Simulation summary

4H-Ge (P63/mmc), shear strain of +3% between the [11-20] and [1-100] directions by PBEsol => strain energy 3.105 meV per atom, stress in shear 1.440 GPa
Fe5PtPdNi (Amm2), +0.5% biaxial strain in the (001) plane by MACE-MPA-0 (machine-learned potential) => strain energy 0.233 meV per atom, mean in-plane stress (negative in compression) 0.552 GPa
AgInSeTe (R3m), +2.4% biaxial strain in the (0001) plane by MACE-MPA-0 (machine-learned potential) => strain energy 8.205 meV per atom, mean in-plane stress (negative in compression) 1.706 GPa
TiAl3-type Pd3In (I4/mmm), ε_[100] = +1.5%, uniaxial by PET-OMat-S (machine-learned potential) => strain energy 1.060 meV per atom, uniaxial stress σ (positive in tension) 1.384 GPa
S8 Ti5 Zr1 (Cmmm), ε_[001] = +3%, uniaxial by PBEsol (remark: doubtful) => strain energy 6.253 meV per atom
HfZrO4 (P-4m2), +2.4% biaxial strain in the (001) plane, other dimensions held by PET-OMat-S (machine-learned potential) => strain energy 22.32 meV per atom, mean in-plane stress (negative in compression) 12.33 GPa
Cu3 Ti4 W1 (P4/mmm), ε_biax = -4.5% in the (100) plane by EAM (force field) => strain energy 22.43 meV per atom, mean in-plane stress (negative in compression) -4.897 GPa
trigonal Se, ε_[11-20] = +3%, uniaxial by r²SCAN+D3(BJ) => strain energy 0.607 meV per atom, uniaxial stress σ (positive in tension) 0.260 GPa
Cu2 S3 Se1 Sn1 Zn1 (Cc), ε_biax = +3% in the (001) plane by PET-MAD-S 1.6 (machine-learned potential) => strain energy 11.84 meV per atom, mean in-plane stress (negative in compression) 3.053 GPa
TiFe3Al2 (P4/mmm), -3.6% biaxial strain in the (001) plane by EAM (force field) (remark: doubtful: it relaxed to a cell whose proportions differ from the given one's by over 8%) => strain energy -13.44 meV per atom, mean in-plane stress (negative in compression) 4.924 GPa
InSiO3 (P-31m), -3% uniaxial strain along [1-100] by PET-OMAD-S (machine-learned potential) => strain energy 6.713 meV per atom, uniaxial stress σ (positive in tension) -5.327 GPa
Hf2WS2Se4 (P3m1), -2.4% uniaxial strain along [1-100] by r²SCAN+rVV10 => strain energy 5.680 meV per atom, uniaxial stress σ (positive in tension) -3.164 GPa